First-principles data

compound & space group & method & remark & result \\
\hline
tetragonal InAsO$_{4}$ (indium arsenate) & I$\bar{4}$, no. 82 & r2SCAN meta-GGA & doubtful & direction-averaged hole mass m$_{h}$ (harmonic mean) 4.254 mₑ \\
triclinic Ag$_{2}$B$_{2}$Se$_{3}$S & P1, no. 1 & r2SCAN meta-GGA & - & direction-averaged hole mass m$_{h}$ (harmonic mean) 0.669 mₑ; highest Gamma-point phonon wavenumber of the calculated cell 746.9 1/cm; energy relative to the composition-weighted average of AgBS$_{2}$ and AgBSe$_{2}$ in their C2/c forms 2.118 meV atom⁻¹ \\
monoclinic SrBiBO$_{4}$ & C2/m, no. 12 & r2SCAN+D3(BJ)-ATM & doubtful & direction-averaged hole mass m$_{h}$ (harmonic mean) 4.626 mₑ \\
CsKHgO2 & I4mm & DFT (PBEsol) & - & direction-averaged hole mass m$_{h}$ (harmonic mean) 1.553 mₑ; Voigt–Reuss–Hill shear modulus 9.60 GPa; isotropic Young's modulus in the Voigt–Reuss–Hill (VRH) scheme 25.70 GPa; elastic constant C$_{11}$ 32.61 GPa; elastic constant C$_{12}$ 15.29 GPa \\
tetragonal Rb$_{2}$TiBr$_{2}$Cl$_{4}$ & I4/mmm, no. 139 & DFT (PBEsol) & doubtful & direction-averaged hole mass m$_{h}$ (harmonic mean) 1.257 mₑ \\
rhombohedral InAl$_{4}$P$_{4}$Sb & R3m, no. 160 & r2SCAN meta-GGA & - & direction-averaged hole mass m$_{h}$ (harmonic mean) 0.289 mₑ \\
monoclinic ScSbO$_{4}$ & C2/m, no. 12 & DFT (PBEsol) & doubtful & direction-averaged hole mass m$_{h}$ (harmonic mean) 3.784 mₑ \\
orthorhombic Zn$_{2}$AsN$_{3}$ & Cmc2$_{1}$, no. 36 & r2SCAN+D4 & - & direction-averaged hole mass m$_{h}$ (harmonic mean) 0.927 mₑ; highest Gamma-point phonon wavenumber of the calculated cell 822.0 1/cm \\
rhombohedral NaLuTe$_{2}$ & R$\bar{3}$m, no. 166 & WC & - & direction-averaged hole mass m$_{h}$ (harmonic mean) 0.288 mₑ \\
monoclinic Mo$_{3}$S$_{2}$SeTe$_{3}$ & Cm, no. 8 & DFT-LDA & - & direction-averaged hole mass m$_{h}$ (harmonic mean) 1.159 mₑ \\
tetragonal MgGe$_{3}$O$_{4}$ & I4mm, no. 107 & mBJ & doubtful & direction-averaged hole mass m$_{h}$ (harmonic mean) 2.721 mₑ \\
CdAl2Te2Se2 & C2 & DFT (PBEsol) & - & direction-averaged hole mass m$_{h}$ (harmonic mean) 0.313 mₑ; Voigt–Reuss–Hill shear modulus 18.42 GPa; isotropic Young's modulus in the Voigt–Reuss–Hill (VRH) scheme 46.74 GPa; Poisson's ratio from the Hill-averaged bulk and shear moduli 0.268; aggregate compressional wave velocity V$_{P}$ 3.474 km s⁻¹ \\